According to r2SCAN+rVV10, monoclinic Mn2HgSn [C2/m, No. 12] has a bulk modulus K of 73 GPa.
According to DFT-r2SCAN, TbTe [P4/nmm] (remark: 4f moments left out) has a total magnetic moment per atom of 0.0 μB/atom.
According to r2SCAN+rVV10, rhombohedral KHf2V3O12 [R-3c, No. 167] has a heat of formation of -3.0 eV per atom.
According to a test of r2SCAN+U's magnetic order (no splitting calculated), tetragonal LuMnF6 [I4/mmm, No. 139] (remark: not an altermagnet) has an average altermagnetic spin splitting (HSE06) of 0.000 eV.
At the r2SCANh level, BaZrSe3 [C2/m] (no spin) shows a calculated bandgap of 0.6 eV.
At the DFT-r2SCAN level, zinc-blende germanium carbide shows a mass per unit volume of 5.90 g/cc and a cohesive energy of 5.38 eV per atom.
At the DFT-r2SCAN level, monoclinic Sr2Zn2SiN4 [C2/c, No. 15] shows a total magnetic moment per atom of 0.0 μB/atom.
At the r2SCAN+DMFT at 600 K with a fixed double counting, paramagnetic level, CoPd [Cmcm] shows a DMFT bandgap Eg in the PM phase of 0.0 eV, a maximum instantaneous local moment along a single axis (DMFT) of 1.84 μB and a largest long-lived local moment along one axis in paramagnetic DMFT of 1.47 μB. Measurements on Pd0.5Co0.5 (alloy) find a band gap of 0 eV (metallic, no gap).
According to DFT-r2SCAN, orthorhombic Ti3W4B8 [Imm2, No. 44] has a shear modulus G of 236 GPa and a Young modulus of 564 GPa.
At the r2SCAN+rVV10 level, Bi2Ge2S5 [R-3m] shows a total magnetic moment per atom of 0.0 μB/atom.
According to r2SCAN+U, orthorhombic MgCo2O3 [Cmc2_1, No. 36] has a volume of 12 Å3/atom.
At the DFT-r2SCAN level, a (10-10) slab of hexagonal Zr6MnTe2 [P-62m, No. 189] shows a vacuum work function of 3.5 eV.